Calculations on the reaction Zn* + NMe3(g) → Zn(NMe3)* at a top Zn atom (originally bonded to 5 F) on ZnF2(110) facet (1.65 nm² cell) with rev-vdW-DF2//r²SCAN+rVV10 (remark: not checked against measurements) yield a ΔE of ligand uptake of -1.51 eV.
With r²SCAN+rVV10, we obtain for the reaction Zr(NH3)* + NH3(g) → Zr(NH3)2* at a top Zr atom (originally bonded to 6 F; already out on the surface, 6.4 Å from its lattice site) on ZrO2(-111) (monoclinic, fluorinated surface, 18.0 F/nm²) (in a rebuilt form of the surface, 1.33 nm² cell) (remark: not checked against measurements; includes a rearrangement of the surface; the last uptake includes an O atom's return to its site; the surface has many rebuilt forms, and lower ones may exist; the surface is metastable, as it has a lower form) a ΔE of ligand uptake of -1.57 eV.
With HSE06-D3(BJ)//r²SCAN+rVV10, we obtain for the reaction Al(py)* + pyridine(g) → Al(py)2* (py = pyridine) at a top Al atom (originally bonded to 5 F) on (11-20)-oriented α-AlF3 (1.39 nm² cell) (remark: not checked against measurements; a state may be metastable) a ΔE of ligand uptake of -1.48 eV.
Calculations on the reaction Ga* + Cl* + CF3COOH(g) → Ga(CF3COO)* + HCl(g) at a top Ga atom (originally bonded to 3 N and 2 Cl) on GaN(0001), with three Cl for every four top Ga atoms (1.05 nm² cell) with r²SCAN+rVV10 (remark: not checked against measurements; the polar slab has an unscreened field) yield a ΔE of ligand uptake of -0.71 eV.
With r²SCAN+rVV10, we obtain for the reaction Pb* + F* + SiH4(g) → PbH* + SiH3F(g) at a top Pb atom (originally bonded to 7 F) on (111) surface of β-PbF2 (1.35 nm² cell) (remark: not checked against measurements; may include a rearrangement of the surface) a ΔE of ligand uptake of 0.53 eV.
Calculations on the reaction Y* + CO(g) → Y(CO)* at a top Y atom (originally bonded to 8 F) on YF3(010) facet (1.66 nm² cell) with HSE06-D3(BJ)//r²SCAN+rVV10 (remark: not checked against measurements) yield a ΔE of ligand uptake of -0.41 eV.
With HSE06-D3(BJ)//r²SCAN+rVV10, we obtain for the reaction Sn(C2H5)2* + F* + C2H6(g) → Sn(C2H5)3* + HF(g) at a top Sn atom (originally bonded to 5 O and 1 F) on fluorinated rutile SnO2(110), with 9.3 F per nm² (1.29 nm² cell) (remark: not checked against measurements; a state may be metastable; sensitive to the slab's thickness) a ΔE of ligand uptake of 1.50 eV.
Calculations on the reaction Hf* + F* + Al(CH3)3(g) → Hf(CH3)* + AlF(CH3)2(g) at a top Hf atom (originally bonded to 6 F) on HfF4(-111) (1.78 nm² cell) with rev-vdW-DF2//r²SCAN+rVV10 (remark: not checked against measurements) yield a ΔE of ligand uptake of 0.25 eV.
With rev-vdW-DF2//r²SCAN+rVV10, we obtain for the reaction Zr(CH3CN)* + CH3CN(g) → Zr(CH3CN)2* at a top Zr atom (originally bonded to 6 F) on (100) surface of β-ZrF4 (1.54 nm² cell) (remark: not checked against measurements) a ΔE of ligand uptake of -0.83 eV.
Calculations on the reaction Cr(CH3)* + F* + Al(CH3)3(g) → Cr(CH3)2* + AlF(CH3)2(g) at a top Cr atom (originally bonded to 5 F) on CrF3(01-12) slab at its fivefold-coordinated site (1.27 nm² cell) with HSE06-D3(BJ)//r²SCAN+rVV10 (remark: not checked against measurements; a state may be metastable) yield a ΔE of ligand uptake of 1.07 eV.
With HSE06-D3(BJ)//r²SCAN+rVV10, we obtain for the reaction Zr(OCH3)2* + F* + CH3OH(g) → Zr(OCH3)3* + HF(g) at a top Zr atom (originally bonded to 6 F) on amorphous form of ZrF4 (1.39 nm² cell) (remark: not checked against measurements; a state may be metastable; one site of one small amorphous model) a ΔE of ligand uptake of 0.30 eV.
With r²SCAN+rVV10, we obtain for the reaction Mg* + NMe3(g) → Mg(NMe3)* at a top Mg atom (originally bonded to 5 F) on MgF2(110) (1.58 nm² cell) (remark: not checked against measurements) a ΔE of ligand uptake of -1.42 eV.